| Compound | Case | Method | Remark | Result |
|---|---|---|---|---|
| cubic gallium phosphide | hydrogen interstitial defect (H$_{\mathrm{i}}$), net spin moment: 0 μB for charge +1, 1 μB for charge 0, metastable defect configuration for charge +1 | DD-r²SCAN | one charge is never the lowest (negative U); such barriers missed their lab check, and real ones can be far lower | Marcus capture barrier (electron capture at charge +1) 0.41 eV; classical capture barrier from the configuration-coordinate curves (hole capture at charge 0) 0.72 eV; Marcus capture barrier (hole capture at charge 0) 0.37 eV |
| OH/NH-terminated β-Si$_3$N$_4$(0001) (6.0 OH/nm², 6.0 NH/nm²) | etch step (*N)2(*NH)Si(OH) + H2O(g) + H2O(g) → (*N)2Si(OH)2···*NH2 + H2O(g) (H2O adding across the Si-N back bond (to *NH), with a second H2O as the proton's relay), lateral cell size: 1.50 nm² | r²SCAN+rVV10 | one edge is a state of the slab's back; the surface is metastable, as it has a lower form | lowest unoccupied level of the slab (after the step, with any gaseous product gone, relative to vacuum) -1.52 eV |
| As$_2$Se$_3$ glass | one He atom, lowest-energy interstitial site of one cell, centre 3.2 Å from the nearest pristine host atom, shortest contact with the host He···As 3.24 Å | r²SCAN+rVV10 | not checked against measurements; a learned potential made the glass | solution energy (from the free gas, negative if bound) -0.01 eV; zero-point correction to the solution energy 0.02 eV |
| amorphous In-Ga-Zn oxide (In:Ga:Zn = 3:2:1) | O atom (bonded to 2 In and 1 Ga; 3.99 Å from the defect) at interstitial H (charge +1; as a hydroxyl; nearest metals Ga at 2.4 Å, In at 2.6 Å, Ga at 2.7 Å, Ga at 2.7 Å and In at 3.2 Å) | r²SCAN | such values missed their lab check; a learned potential made the glass; the sign means little, as η is near 1 | quadrupole coupling C_Q of ¹⁷O 5.14 MHz; field-gradient asymmetry η 0.94 |